DFT results

Task: estimate the r2SCAN meta-GGA result for Al4CuTi in P3m1.
Answer: phonon contribution to the basal-plane electrical resistivity at 300 K 27.78 uOhm cm, ρc (phonon-limited, 300 K) 88.28 uOhm cm, e-ph coupling constant 1.054 and conduction-electron mean free path at 300 K 3.690 nm

Q: What does GGA-PBEsol give for orthorhombic tungsten monoboride (+1% axial strain in the [001] direction)?
A: The frequency of the lowest Γ-point optical mode (negative values denote imaginary frequencies) is 158.6 1/cm.

Task: estimate the optPBE-vdW result for TiTaW2Mo4 in P4/mmm.
Answer: DOS within ~0.2 eV of EF 0.578 states/eV per atom

Task: estimate the GGA-PBEsol result for AgCuS6Sc2Sn2 in Cm (+2% axial strain in the [100] direction) (remark: without LO-TO splitting).
Answer: highest phonon wavenumber at q = 0 (without LO–TO splitting) 360 1/cm

Q: What does HSE06 hybrid DFT give for CuInRu in P4/nmm?
A: The calculated bandgap is 0.00 eV.

Q: What does LDA+SOC give for CCr2GeLaSi in P4mm?
A: The magnetic moment is 0.19 μ_B/atom.

Task: estimate the B3LYP result for CdNaO2Tl in C2/m (remark: without LO-TO splitting).
Answer: highest phonon wavenumber at q = 0 (without LO–TO splitting) 489 1/cm

Q: What does r2SCAN meta-GGA give for RhTi5 in P4/mmm?
A: The ρ0λ along c is 25.12 10⁻¹⁶ Ω m².

Task: estimate the r2SCAN meta-GGA result for F6PbRu in R-3 (fixed PbMnF6 cell) (remark: doubtful: the run may have ended in a false, metastable or unconverged electronic or spin state).
Answer: calculated bandgap 0.00 eV

Task: estimate the HSE06 hybrid DFT result for LiNbO3-type magnesium metatitanate (under biaxial strain of -1% in the (10-10) plane).
Answer: calculated bandgap 5.14 eV
In the lab, unstrained MgTiO3 (R-3) shows a band gap of 3.7 eV (298 K).

Q: What does r2SCAN meta-GGA give for GaB2NSb2 in P3m1?
A: The enthalpy of formation is 0.15 eV per atom.

Task: estimate the optB88-vdW result for Al2Co5Ni in I4/mmm.
Answer: DOS within ~0.4 eV of EF 1.365 states/eV per atom, spin polarisation in the vicinity of the Fermi level -63.28 % and maximum spin magnetic moment on a single atom 1.316 μB

Q: What does r2SCAN meta-GGA give for CaMgC3 in Pmn21?
A: The crystal density is 2.287 g/cc, the nearest-neighbor distance averaged over all atoms is 1.708 Å, the unit cell dimension a is 3.943 Å, the unit cell dimension b is 5.733 Å, the c is 6.453 Å and the average distance between Mg and its 5 nearest neighbours is 2.416 Å.

Q: What does GGA-PBEsol give for LuN2OTa in Ima2?
A: The static dielectric constant is 110.5.

Task: estimate the GGA-PBEsol result for BeCsSb in P-6m2.
Answer: V/N 30.8 Å³/atom

Q: What does GGA-PBEsol give for LiNi2 in P-3m1?
A: The V/N is 10.8 Å³/atom.

Task: estimate the r2SCAN meta-GGA result for Cl4La4SSe3 in Pm.
Answer: V/N 25.1 Å³/atom

Task: estimate the HSE06 hybrid DFT result for tetragonal strontium tungsten oxide.
Answer: calculated bandgap 5.95 eV

Task: estimate the HLE16 result for Li2O4Rb2Th in C2/m.
Answer: calculated Eg^dir 3.869 eV

Q: What does rVV10 give for AgAuCs2S4Ti in C222?
A: The me* is 0.72 m₀.

Q: What does M05-2X give for InAl4P5 in R3m (+1% biaxial strain in the (0001) plane, other dimensions held)?
A: The calculated Eg^dir is 4.920 eV.

Task: estimate the GGA-PBEsol result for Ga2In3P3Sb2 in R3m.
Answer: unit cell dimension a 4.203 Å, c 52.19 Å, crystal density 5.117 g/cc and nearest-neighbor distance averaged over all atoms 2.523 Å

Q: What does r2SCAN+D3(BJ) give for AsAuSr2 in R-3m (fixed Sr2AuP cell)?
A: The calculated Eg^dir is 0.444 eV.

Task: estimate the v2-sregTM result for As3BGa3N in Cm.
Answer: calculated bandgap 0.00 eV

Q: What does MACE-MPA-0 (machine-learned potential) give for CsLa2NaTe4 in P2/m?
A: The B0 is 21 GPa.

Task: estimate the r2SCAN meta-GGA result for AlC2CsO6 in R-3.
Answer: frequency of the lowest Γ-point optical mode (negative values denote imaginary frequencies) 72.82 1/cm, lattice thermal conductivity (κxx + κyy + κzz)/3 at 300 K 3.714 W/m-K, κ_lat ⊥ c at 300 K 4.754 W/m-K, lattice thermal conductivity parallel to c (300 K) 1.633 W/m-K and average lattice thermal conductivity of the isotopically pure crystal at 300 K 3.727 W/m-K

Q: What does GGA-PBEsol give for O6Sb2SnSr in R3 (+3% axial strain in the [0001] direction)?
A: The static dielectric constant is 8.7.

Task: estimate the HSE06 hybrid DFT result for GaTaTiW in F-43m.
Answer: B0 197 GPa

Q: What does GGA-PBEsol give for AsSbSr2Zn in P21/m (remark: doubtful: the gap is so narrow that the bands may be inverted)?
A: The hole conductivity effective mass (directional harmonic mean) is 0.143 m₀.

Task: estimate the MACE-MPA-0 (machine-learned potential) result for Ba2BiSbO6 in C2/m.
Answer: enthalpy of formation -2.20 eV per atom

Q: What does r2SCAN meta-GGA give for PbHg7SSe7 in P3m1?
A: The enthalpy of formation is -0.26 eV per atom.

Task: estimate the PET-OMAD-S (machine-learned potential) result for Ag2MoTa4W in Amm2 (remark: without LO-TO splitting).
Answer: highest phonon wavenumber at q = 0 (without LO–TO splitting) 225 1/cm